Q: What does PBE give for substitutional Pb on the Na site in NaMnO2 [P2/c, monoclinic] (substitution level 1/8)?
A: The length of lattice vector a is 2.903 Å, the lattice parameter b is 6.479 Å, the lattice constant c is 5.727 Å, the doped-site bond distance d_avg, averaged over the 6 nearest neighbours is 2.502 Å and the ΔV_atom/V_atom is 4.385 %.

Task: estimate the PBEsol result for substitutional O on the F site (site 5 of 6) in NaAgF2 [Pm, monoclinic] (8.33% O-doped).
Answer: length of lattice vector a 5.673 Å, lattice parameter b 3.272 Å, lattice constant c 8.628 Å, doped-site bond distance d_avg, averaged over the 6 nearest neighbours 2.294 Å and ΔV_atom/V_atom -0.487 %

Q: What does LDA give for Pt substituting for Cu in AgCuAl6 [P4/mmm] (1 in 4)?
A: The length of lattice vector a is 5.570 Å, the lattice constant c is 3.934 Å, the doped-site bond distance d_avg, averaged over the 12 nearest neighbours is 2.766 Å and the ΔV_atom/V_atom is 0.127 %.

Task: estimate the PBEsol result for substitutional Zn on the Ga site in a sheet of GaAlTe2 (biaxially strained in plane by -0.8%, doped at 1 in 9).
Answer: length of lattice vector a 4.014 Å, distance between the outermost atomic planes 5.159 Å, doped-site bond distance d_avg, averaged over the 4 nearest neighbours 2.561 Å and change in the in-plane area per atom 0.000 %